Simulation summary

formula, symmetry, case, theory, remark, result, measured
AsTe, Fm-3m, -, r2SCAN meta-GGA, -, bulk modulus 68 GPa, -
LaAu₂Al₃, C2/m, (11-3) surface, the study of adsorption in HSE06 (starting from r2SCAN's structures), -, adsorption energy of OH by HSE06 -1.48 eV; adsorption energy of Cl by HSE06 -1.92 eV; adsorption energy of Cl less that of OH by HSE06 -0.435 eV, -
L12 Pd3Sn, Pm-3m, -, DFT (PBEsol), -, shear modulus 66 GPa; Young's modulus 176 GPa, -
TlSeS₂, P1, -, r2SCAN+rVV10, -, formation energy -0.1 eV/atom, -
Cu₂ZrSe₂S, C2/m, -, HSE06 hybrid DFT, -, calculated band gap 1.2 eV, -
rocksalt NbC, Fm-3m, -, r2SCAN meta-GGA, -, formation energy -0.6 eV/atom, formation enthalpy = -140.6 kJ/mol (face-centred cubic)
TiMoTc₂, Fm-3m, (110) surface, r2SCAN+rVV10, -, work function 4.7 eV, -
NiIrF₆, R-3, (01-12) surface, RPBE, relaxed again to an a axis 6% longer than its try's, adsorption energy of H by RPBE 0.05 eV; adsorption energy of S by RPBE 0.099 eV; adsorption energy of H less that of S by RPBE -0.04 eV, -